Computed values

[DFT-PBEsol] orthorhombic BaSiO3 [P212121], substitutional vanadium impurity at the Si site, 1 in every 8 substituted: substitutional energy = 1.9 eV
[DFT-PBEsol] orthorhombic SnS [Pnma], substitutional Cd impurity at the Sn site, 1 in every 16 substituted (remark: doubtful: it relaxed to a cell whose proportions differ from the given one's by over 8%): substitutional energy = 0.4 eV